Simulation summary

transition-state theory on rev-vdW-DF2//r2SCAN+rVV10 gives the reaction C3H7O* → C3H6O + H* at a full inhibitor layer of isopropanol (bound by iPrOH → C3H7O* + ½ H2; 4.0 per nm²) on bare W(110) (1.48 nm² cell) (remark: r2SCAN+rVV10 missed its lab check on layers' densities and losses; the loss may only thin the layer; with estimated vibrations) a common logarithm of the net per-site reaction rate in s⁻¹ at 150 °C, competition from other reactions ignored of 0.6, a common logarithm of the net per-site reaction rate in s⁻¹ at 250 °C, competition from other reactions ignored of 3.6, a common logarithm of the net per-site reaction rate in s⁻¹ at 350 °C, competition from other reactions ignored of 5.6 and a common logarithm of the net per-site reaction rate in s⁻¹ at 450 °C, competition from other reactions ignored of 6.8.

transition-state theory on rev-vdW-DF2//r2SCAN+rVV10 predicts that the reaction O-H* + Y(MeCp)3 → O-Y(MeCp)2* + MeCpH (Y(MeCp)3 = tris(methylcyclopentadienyl)yttrium) on a-HfO2 slab with 6.7 surface OH per nm² (1.19 nm² cell, gas at 10 Pa) (remark: this method missed its lab check on sticking probabilities; a lower path may exist; crowded by its periodic images; one patch of a glass that a learned potential made) has a common logarithm of the net per-site reaction rate in s⁻¹ at 150 °C, competition from other reactions ignored of 4.2, a common logarithm of the net per-site reaction rate in s⁻¹ at 250 °C, competition from other reactions ignored of 4.1, a common logarithm of the net per-site reaction rate in s⁻¹ at 350 °C, competition from other reactions ignored of 3.7 and a common logarithm of the net per-site reaction rate in s⁻¹ at 450 °C, competition from other reactions ignored of 2.9.

HSE06-D3(BJ)//r2SCAN+rVV10 gives the reaction O-H* + MoCl5 → O-MoCl4* + HCl on GaN(0001) with θ(OH) = 0.75 and θ(H2O) = 0.25 per top-layer Ga atom (1.05 nm² cell) (remark: not checked against measurements; other bonds change too; the polar slab has an unscreened field; the slab has a lower form) a final-state energy with products adsorbed, relative to reactants at infinite separation of -1.44 eV, an E(separated products) − E(separated reactants) of -1.14 eV and a gaseous product desorption energy of 0.30 eV.

transition-state theory on r2SCAN+rVV10 gives the reaction [C6H4N3]* + Ru(tmm)(CO)3 → [C6H4N3]Ru(tmm)(CO)2* + CO (Ru(tmm)(CO)3 = tricarbonyl(trimethylenemethane)ruthenium) at a full inhibitor layer of benzotriazole (bound by benzotriazole → C6H4N3* + ½ H2; 4.7 per nm²), less one molecule per cell, on clean copper (111) surface (1.48 nm² cell, gas at 10 Pa) (remark: not checked against measurements; with estimated vibrations) a log10 of the pre-exponential factor for the reaction from the adsorbed state in s⁻¹ at 250 °C of 12.6, a decadic logarithm of the rate coefficient in s⁻¹ for reaction out of the adsorbed state at 250 °C of -6.0 and a lg(A/s⁻¹), desorption of the gaseous product, T = 250 °C of 14.5.

r2SCAN+rVV10 gives the reaction O-H* + Hf(MeCp)2Me(OMe) → O-Hf(MeCp)2Me* + MeOH (Hf(MeCp)2Me(OMe) = methoxo(methyl)bis(methylcyclopentadienyl)hafnium) on SiO2 (amorphous, dried, strained exposed Si, 1.4 free OH/nm²) (1.45 nm² cell) (remark: not checked against measurements; one patch of a glass that a learned potential made; the gaseous product is hardly bound there; the slab has a lower form) a final-state energy with products adsorbed, relative to reactants at infinite separation of -0.97 eV.

RPBE//r2SCAN+rVV10 gives an inhibitor layer of octylphosphonic acid (bound by OctPO3H2 → PC8H18O3* + ½ H2) on bare TiN(100) (1.78 nm² cell) (remark: r2SCAN+rVV10 missed its lab check on layers' densities and losses; its electronic state is in doubt) a reaction energy per added molecule from 0 to 0.6 per nm² of -0.97 eV.

HSE06-D3(BJ)//r2SCAN+rVV10 predicts that the reaction RuO4 → RuO3* + O* (opening one of the surface's Si-Si bonds, with one of its O inserted into a bond of the surface) on Si(100)-(2×1), with one Cl on each dimer atom (1.18 nm² cell) (remark: r2SCAN+rVV10 missed its lab check on barriers; a higher saddle may lie on the way; a structure isn't fully relaxed) has a transition-state level, with the zero of energy at the separated reactants of -4.78 eV.

transition-state theory on rev-vdW-DF2//r2SCAN+rVV10 predicts that the reaction HfCp(NMe2)3 → C11H22HfN3* + H* (by C-H scission; HfCp(NMe2)3 = (cyclopentadienyl)tris(dimethylamido)hafnium) on clean iridium (111) surface (1.02 nm² cell, gas at 10 Pa) (remark: this method missed its lab check on sticking probabilities; crowded by its periodic images) has a log10 of the reverse rate constant in s⁻¹ at 250 °C of 5.8 and a base-10 logarithm of the reactive sticking coefficient, 250 °C of 0.0.

transition-state theory on ωB97M-V//r2SCAN+rVV10 gives the reaction Co(C5H5)* + H2 → CoH(C5H5)* + H* (with that H on an atom that held the fragment) on amorphous Si3N4 with 4.3 NH2 and 4.3 NH per nm², carrying the product of N-H* + CoCp2 → N-Co(C5H5)* + CpH (1.16 nm² cell, gas at 10 Pa) (remark: not checked against measurements; a bond of the adsorbed molecule is much longer than in the gas; includes a rearrangement of the surface; its edge-sharing tetrahedra may be unusually reactive; one patch of a glass that a learned potential made; the precursor's own reaction is doubtful; the product can fall back, so it assumes a further step that takes 1 s; the reference surface relaxed to a lower form; the slab has a lower form) a common logarithm of the net per-site reaction rate in s⁻¹ at 150 °C, competition from other reactions ignored of -3.9, a common logarithm of the net per-site reaction rate in s⁻¹ at 250 °C, competition from other reactions ignored of -5.1, a common logarithm of the net per-site reaction rate in s⁻¹ at 350 °C, competition from other reactions ignored of -6.0 and a common logarithm of the net per-site reaction rate in s⁻¹ at 450 °C, competition from other reactions ignored of -6.6.

transition-state theory on ωB97M-V//r2SCAN+rVV10 gives the reaction [C6H5N]H* + Ru(EtCp)2 → [C6H5N]Ru(EtCp)* + EtCpH (Ru(EtCp)2 = bis(ethylcyclopentadienyl)ruthenium) at a full inhibitor layer of aniline (bound by aniline → C6H6N* + H*; 2.7 per nm²), less one molecule per cell, on Al2O3 (amorphous, bare surface) (1.11 nm² cell, gas at 10 Pa) (remark: not checked against measurements; one patch of a glass that a learned potential made; with estimated vibrations) a log10 of the reverse rate constant in s⁻¹ at 250 °C of -0.2, an Arrhenius desorption energy E_des of the gaseous product, T = 250 °C of 0.61 eV, a log10(k_des/s⁻¹) of the gaseous product at 250 °C of 12.1 and a base-10 logarithm of the reactive sticking coefficient, 250 °C of -31.3.

transition-state theory on r2SCAN+rVV10 gives tetrakis(dimethylamido)hafnium adsorbed on a full inhibitor layer of pyridine (bound by pyridine → C5H4N* + H*; 2.0 per nm²) on Mo native oxide, modeled as a-MoO3 with 4.1 OH/nm² (1.46 nm² cell) (remark: not checked against measurements; one patch of a glass that a learned potential made; with estimated vibrations) an Arrhenius E_des for intact molecular desorption at 250 °C of 0.93 eV, a log10 of the frequency factor for molecular desorption in s⁻¹ at 250 °C of 19.1, a common logarithm of k_des in s⁻¹ for the molecularly adsorbed species leaving intact at 150 °C of 8.0, a common logarithm of k_des in s⁻¹ for the molecularly adsorbed species leaving intact at 250 °C of 10.1 and a common logarithm of k_des in s⁻¹ for the molecularly adsorbed species leaving intact at 350 °C of 11.6.

transition-state theory on HSE06-D3(BJ)//r2SCAN+rVV10 gives AsH3 adsorbed on Ge(100)-(2×1) with two H per dimer, one on each dimer atom (1.28 nm² cell, gas at 10 Pa) (remark: not checked against measurements) a log10 θ_eq of the intact molecule at 250 °C, neglecting reactions of -7.6.

transition-state theory on r2SCAN+rVV10 predicts that MoCl5 adsorbed on a full inhibitor layer of (dimethylamino)dimethyl(octyl)silane (bound by SiMe2(nOct)(NMe2) → SiC12H28N* + ½ H2; 2.6 per nm²) on clean molybdenum (110) surface (1.54 nm² cell) (remark: not checked against measurements; each molecule is taken to wait as the bound ion; the adsorbed precursor is ionized, so this holds only at about one per cell; with estimated vibrations) has an Arrhenius E_des for intact molecular desorption at 400 °C of 2.27 eV, a log10 of the frequency factor for molecular desorption in s⁻¹ at 400 °C of 16.8, a common logarithm of k_des in s⁻¹ for the molecularly adsorbed species leaving intact at 250 °C of -5.1, a common logarithm of k_des in s⁻¹ for the molecularly adsorbed species leaving intact at 400 °C of -0.2 and a common logarithm of k_des in s⁻¹ for the molecularly adsorbed species leaving intact at 550 °C of 2.9.

rev-vdW-DF2//r2SCAN+rVV10 gives the reaction Ru(acac)3 → Ru(acac)2* + acac* (Ru(acac)3 = tris(acetylacetonato)ruthenium) at a full inhibitor layer of aniline (bound by aniline → C6H6N* + ½ H2; 1.9 per nm²), less one molecule per cell, on clean ruthenium (0001) surface (1.57 nm² cell) (remark: not checked against measurements; its electronic state is in doubt) a final-state energy with products adsorbed, relative to reactants at infinite separation of -1.94 eV.

transition-state theory on r2SCAN+rVV10 gives H2 adsorbed on hydroxylated monoclinic ZrO2(-111), with 4.5 bridging OH per nm², carrying the product of O-H* + Mo(NtBu)2(NMe2)2 → O-Mo(NtBu)2(NMe2)* + HNMe2 (1.33 nm² cell, gas at 10 Pa) (remark: not checked against measurements) a log10 θ_eq of the intact molecule at 250 °C, neglecting reactions of -7.8.

transition-state theory on HSE06-D3(BJ)//r2SCAN+rVV10 predicts that the reaction Ru(EtCp)* + H2 → RuH* + EtCpH on Cu2O(100) with 5.6 bridging OH per nm² (a model of copper's native oxide), carrying the product of O-H* + Ru(EtCp)(NC4H4) → O-Ru(EtCp)* + pyrrole (1.43 nm² cell, gas at 10 Pa) (remark: not checked against measurements; a spin crossing wasn't calculated; the precursor's own reaction is doubtful; with estimated vibrations) has a decadic logarithm of the rate coefficient in s⁻¹ for reaction out of the adsorbed state at 250 °C of -1.0.

r2SCAN+rVV10 predicts that H2 adsorbed on amorphous Ta2O5 with 4.7 OH per nm², carrying the product of O-H* + MoOF4 → O-MoOF3* + HF (1.27 nm² cell) (remark: one patch of a glass that a learned potential made; the precursor's own reaction is doubtful; the slab has a lower form) has an adsorption-induced change in cell dipole moment, positive with the positive end outward of -0.01 e Å, a ΔE_ZPE of adsorption of 0.04 eV and a harmonic entropy change of adsorption, ΔS_ads(250 °C, 1 bar) of -60 J/(mol K).

rev-vdW-DF2//r2SCAN+rVV10 gives tetrakis(dimethylamido)hafnium adsorbed on OH/H-terminated Si0.5Ge0.5(100) (Si-OH and Ge-H on every dimer, alternating from side to side along the row) (1.22 nm² cell) (remark: not checked against measurements; one random arrangement of the alloy) an adsorption energy for molecular (undissociated) adsorption, negative if favorable of -0.90 eV.

transition-state theory on r2SCAN+rVV10 gives tetrakis(dimethylamido)hafnium adsorbed on a full inhibitor layer of ethanol (bound by EtOH → C2H5O* + H*; 5.1 per nm²), less one molecule per cell, on clean TiSi2(001) with the C54 structure (1.57 nm² cell) (remark: not checked against measurements; the slab has a lower form; with estimated vibrations) an Arrhenius E_des for intact molecular desorption at 250 °C of 0.72 eV, a log10 of the frequency factor for molecular desorption in s⁻¹ at 250 °C of 19.1, a common logarithm of k_des in s⁻¹ for the molecularly adsorbed species leaving intact at 150 °C of 10.5 and a common logarithm of k_des in s⁻¹ for the molecularly adsorbed species leaving intact at 250 °C of 12.2.

optB88-vdW//r2SCAN+rVV10 gives tetrakis(dimethylamido)hafnium adsorbed on a full inhibitor layer of pyridine (bound by pyridine → C5H4N* + ½ H2; 4.2 per nm²), less one molecule per cell, on bare Pt(111) (1.67 nm² cell) (remark: not checked against measurements) an adsorption energy for molecular (undissociated) adsorption, negative if favorable of -1.07 eV.

HSE06-D3(BJ)//r2SCAN+rVV10 gives tetrakis(dimethylamido)hafnium adsorbed on a full inhibitor layer of butylphosphonic acid (bound by BuPO3H2 → PC4H10O3* + H*; 2.8 per nm²), less one molecule per cell, on (0001) surface of wurtzite CoO bearing 5.7 bridging OH groups per square nanometre, representing cobalt native oxide (1.40 nm² cell) (remark: not checked against measurements; includes a rearrangement of the surface) an adsorption energy for molecular (undissociated) adsorption, negative if favorable of -1.12 eV.

transition-state theory on r2SCAN+rVV10 predicts that the reaction O-H* + HfCl4 → O-HfCl3* + HCl at a full inhibitor layer of butylphosphonic acid (bound by BuPO3H2 + OH* → PC4H10O3* + H2O; 1.4 per nm²) on amorphous WO3 with 4.1 OH per nm² (a model of tungsten's native oxide) (1.46 nm² cell, gas at 10 Pa) (remark: not checked against measurements; one patch of a glass that a learned potential made; with estimated vibrations) has a log10 of the pre-exponential factor for the reaction from the adsorbed state in s⁻¹ at 250 °C of 13.1 and a decadic logarithm of the rate coefficient in s⁻¹ for reaction out of the adsorbed state at 250 °C of 5.9.

RPBE//r2SCAN+rVV10 predicts that the reaction Hf(MeCp)2Me(OMe) → C14H19HfO* + H* (by C-H scission; Hf(MeCp)2Me(OMe) = methoxo(methyl)bis(methylcyclopentadienyl)hafnium) on bare NiAl(110) (0.92 nm² cell) (remark: not checked against measurements) has a final-state energy with products adsorbed, relative to reactants at infinite separation of 1.10 eV.